{"formula": "reaction MoO(Cp)* → Mo(Cp)* + O* on Mo(321)", "xc": "RPBE//rev-vdW-DF2", "remark": "this method puts whole depositions too far uphill", "reaction energy for separately adsorbed reactants and products [eV]": 0.17}
{"formula": "reaction Ru(C6H6)(chd)* → Ru(cyclo[CCHCHCHCHCH])(chd)* + H* on Ru(0001) precovered with 10.1 H per nm²", "case": "1.59 nm² cell, chd: 1,3-cyclohexadiene", "xc": "harmonic transition-state theory on RPBE//rev-vdW-DF2", "remark": "the search may have missed a lower arrangement of the layer; may be too fast, as any rise to the separated fragments isn't counted; the reactant is unbound in this method, so this means little", "log10 kf(200 °C) in s⁻¹": 9.4, "log10 kf(300 °C) in s⁻¹": 10.0, "log10 kf(400 °C) in s⁻¹": 10.5}